Within RPBE//r2SCAN+rVV10, the reaction SiH3Cl(g) → SiH2Cl* + H* (dissociative adsorption; SiH2Cl goes to the Ge atom and H to the Si atom) at neighbouring atoms of two dimers in one row (bare Si and bare Ge) on clean Si(001)-(2×1) (2.36 nm² supercell) (remark: not checked against measurements) is found to have an E_ads before reaction (negative = bound) of 0.15 eV.
Within PBEsol + Landauer transport, the CsCl-type NiAl(110) / 4 atomic planes of bcc W(110) / CsCl-type NiAl(110) junction (bottom-to-top order, 4:6:4 commensurate interface supercell (surface cells per layer), max. strain 2.9%, layer-to-layer twist of close-packed rows 16°, then 16°) (remark: the same calculation in r2SCAN missed its lab check on sharp joins of pure metals; an idealized interface) is found to have a specific resistance of 2.44 fΩ m², a 1 − T̄ (T̄ = mean electron transmission probability) of 71.8 % and an area-normalised Landauer conductance, G/A of 0.2947 ×10¹⁵ S/m².
Ca/V co-doped zinc-blende AlN (16.7% Ca and 8.33% V, as fractions of cation sites) (fully relaxed Al₃₆Ca₈V₄N₄₈ supercell, one special quasi-random structure) was studied in r2SCAN+rVV10, where its effective coordination number (ECN) of N equals 3.4 and its average bond length l_av of N equals 1.899 Å.
Interstitial Cu in monoclinic HfO2 (space group P21/c) (charge +2, spin 1/2, about Ci symmetry, nucleus: Hf with 7 O at 2.02 to 2.29 Å, 3.29 Å from the atom with the most spin, mean of 2 alike) was studied in DD-PBE0 on HSE06 geometries (remark: hardly checked against measurements for such a metal; the isotropic part lacks core polarization), where its A_iso(¹⁷⁷Hf) equals -1.89 MHz and its axial hyperfine constant b of hafnium-177 with A∥ = a + 2b equals 0.07 MHz.
Within r²SCAN, an O atom (bonded to 1 In and 3 Zn; 3.67 Å from the defect) at an O vacancy holding one H (charge +1; as H on metal; the missing O was bonded to 2 Ga and 1 Zn; nearest metals Zn at 2.0 Å, Ga at 2.5 Å, Ga at 3.3 Å, In at 3.6 Å and In at 3.7 Å) in underdense amorphous InGaZnO₄ of density 4.75 g/cm³ (remark: such values missed their lab check; a learned potential made the glass; includes a lasting rearrangement of the glass) is found to have a ¹⁷O quadrupole coupling constant (C_Q) of -3.07 MHz and an EFG tensor asymmetry of 0.78.
Within r²SCAN, an O atom (bonded to 3 Ga; 3.62 Å from the defect) (the higher in coupling of 2 such) at interstitial H (charge -1; as a hydroxyl; nearest metals Ga at 2.4 Å, Ga at 2.7 Å, Ga at 2.8 Å, Ga at 2.9 Å and Ga at 3.1 Å) in amorphous Ga2O3 (remark: such values missed their lab check; a learned potential made the glass; metals trap two of the electrons, and in HSE06 such forms are almost never as stable as charge +1) is found to have a ¹⁷O quadrupole coupling constant (C_Q) of 6.14 MHz and an EFG tensor asymmetry of 0.43.
The recoil ejection of H from the surface of amorphous SiO2 with 4.1 Si-CH3 per nm² (PKA: outermost H with 1 H–C bond to the surface, direction: outward normal, cell: 1.45 nm², temperature: 0 K) was studied in r2SCAN molecular dynamics (remark: not checked against measurements; a learned potential made the glass), where its critical recoil energy equals 4.95 eV and its recoil threshold energy normalised by the frozen-atom removal energy equals 1.03.
gaseous PtOF2 (name: difluorooxoplatinum) was studied in r2SCAN-D4//ωB97X-D3(BJ) (remark: the singlet is spin-contaminated, so the true gap is probably about twice this), where its singlet energy relative to the triplet (without ZPE) equals 0.02 eV.
RuO₄ on O-precovered Ru(0001) (9.8 O/nm²) (supercell area of 1.02 nm²) was studied in rev-vdW-DF2, where its total net Bader charge summed over the adsorbate atoms equals -1.09 e, its work-function difference between the surface with and without the adsorbate equals 0.14 eV and its wavenumber of the stiffest harmonic adsorbate mode equals 928 cm⁻¹.
Within rev-vdW-DF2, CHCNH2 adsorbed on Ni/Si-terminated NiSi(111) (remark: this method missed its lab check) is found to have an adsorbate binding energy (negative = attractive) of -3.22 eV and a formation energy taking CH₄(g), NH₃(g) and H₂(g) as reference states of 1.88 eV.
the dissociation of adsorbed AlH₂I into adsorbed AlHI and H on the Al/Ni-terminated NiAl(110) surface was studied in RPBE//rev-vdW-DF2 (remark: the top lies below the separated reactants or products), where its activation energy (E_a) relative to the adsorbed reactant state equals -0.01 eV and its transition-state energy referenced to the vapour-phase reactant equals -1.48 eV.
Within r2SCAN on HSE06 geometries, a complex of an O interstitial and substitutional P on the Si site in β-silicon nitride (charge 0, spin 1/2, about Cs symmetry, nucleus: Si with 4 N at 1.73 to 1.75 Å, 3.34 Å from the atom with the most spin, mean of 2 alike) (remark: the isotropic part lacks core polarization) is found to have an isotropic ²⁹Si hyperfine parameter A_iso of 2.76 MHz and an A_dip(²⁹Si) (A∥ = A_iso + 2A_dip) of -0.53 MHz.
Within r²SCAN, interstitial H in amorphous Ga-Zn-O with an Ga/Zn atomic ratio of 1/5 (Δμ = 0 relative to ½H₂, E_F = CBM, sample 4 with 150 atoms) (remark: a learned potential made the glass; not checked against measurements) is found to have a formation energy at the most stable site in charge state +1 of -0.94 eV and an E_form at the most stable site (q = -1, hydride only for q = -1) of 0.30 eV.
indium-doped wurtzite Al₀.₈₃Sc₀.₁₇N (2.08% of cation sites) (stress-free, one Al₃₉Sc₈InN₄₈ SQS, homogeneous ferroelectric reversal along the path through the layered-hexagonal nonpolar reference) was studied in r2SCAN+rVV10, where its average displacement of the anions with respect to the cations equals 1.148 Å and its effective anion charge averaged over the switching path equals -2.98 e.
Within r²SCAN, a Ga atom (bonded to 4 O; 3.09 Å from the defect) at an O vacancy (charge +2; the missing O was bonded to 2 In and 2 Zn; nearest metals Zn at 2.2 Å, Zn at 2.7 Å, In at 2.9 Å, Ga at 3.1 Å and Ga at 3.1 Å) in amorphous In-Ga-Zn oxide (In:Ga:Zn = 3:1:1) (remark: not checked against measurements; a learned potential made the glass; without the cell's charged background, about 0.2 eV higher per unit of positive charge; with the core hole its sign may differ) is found to have a Ga 1s XPS binding energy shift (initial-state approximation) referenced to the mean of all Ga sites in the defect-free film of 0.07 eV and a defect-induced initial-state shift in the Ga 1s binding energy of the same atom of -0.06 eV.
bond cleavage in CCHCCHC* to yield CCHC* and CHC* on the Si-terminated TiSi(210) slab (bulk cell with b < c < a) was studied in RPBE//rev-vdW-DF2 (remark: the barrier may be too low, as DFT didn't follow the whole path), where its activation energy (E_a) relative to the adsorbed reactant state equals 1.30 eV.
Ti segregated to the coincidence interface between Ru(0001) and Ta-terminated TaN(0001) in the WC structure (substitutional at the most loosely packed Ru site, 1.01 nm² per solute, 16:13 supercell matching, rotation 13.9°, in-plane strain in TaN of 2.2% and 2.2%) was studied in r²SCAN (remark: not checked against measurements; an idealized interface, with no sites tried inside the TaN), where its impurity segregation energy with respect to the substitutional position in bulk Ru (negative = attractive) equals 0.13 eV.
Within PBEsol on r2SCAN+rVV10 geometries, a free-standing (001) film of 6 cation layers cut from polar orthorhombic (Pca21) ZrO2 (polar axis c, with 1 × (3 O replaced by 2 N) on each face per 27 Å² cell, faces named by its polarization as cut) (remark: not checked against measurements) is found to have a bulk energy difference ΔE, parent phase minus monoclinic (P21/c) phase of 52.3 meV per cation.
Within ωB97X-D3(BJ), gaseous RhI(CO)2 (name: dicarbonyliodorhodium) is found to have an E_ZPE of 0.474 eV, a minimum harmonic frequency ω_min of 61 cm⁻¹ and a highest normal-mode frequency (harmonic) of 2208 cm⁻¹.
Within r²SCAN, an N vacancy in the near-interface region of Si₃N₄ on polar-face Al₀.₂₅Ga₀.₇₅N (Al₀.₂₅Ga₀.₇₅N (0001̄) N-face against Si₃N₄, interface 2, 5.8 Å into Al₀.₂₅Ga₀.₇₅N, site bonded to 2 Al + 2 Ga) (remark: one site in one model; the same calculation in HSE06 missed its lab check) is found to have a disproportionation energy U_eff for 2 D^q → D^(q+1) + D^(q−1), q = +2 of 0.11 eV, a disproportionation energy U_eff for 2 D^q → D^(q+1) + D^(q−1), q = +1 of 2.64 eV and a disproportionation energy U_eff for 2 D^q → D^(q+1) + D^(q−1), q = 0 of 0.49 eV.
oxygen vacancy (V_O) in amorphous indium zinc oxide with In:Zn = 1:1 (O-In3Zn1 sites, averaged) was studied in r²SCAN (remark: a learned potential made the glass; not checked against measurements), where its E − ⟨E⟩ over O sites at q = +2 equals 0.03 eV.
Within r2SCAN+rVV10//rev-vdW-DF2, the reaction Al(C2H5)(Cp)* → Al(Cp)* + C2H5* on Al/Ir-terminated IrAl(110) (remark: this method puts whole depositions too far uphill) is found to have a reaction energy E_rxn, non-interacting separate adsorbates of 0.55 eV.
Within PBE0-D3(BJ)//ωB97X-D3(BJ), the gas-phase dissociative electron attachment e⁻ + AlMe2(NMe2) → AlMe2⁻ + NMe2 (remark: not checked against measurements) is found to have a thermochemical onset at 0 K of 3.08 eV.
Within rev-vdW-DF2, Ti5 on S-deficient monolayer MoS₂ (freestanding, one S vacancy per 16 top S sites) (most stable structure located, not reacted with the substrate) (remark: the same calculation in r2SCAN+rVV10 missed its lab check; rests on an intact structure that is metastable against reacting with the surface; the flat form isn't level) is found to have a formation energy per metal atom (reference: bulk metal) of 1.02 eV and a per-atom atomization energy of the supported cluster, to free atoms and the bare surface of 4.36 eV.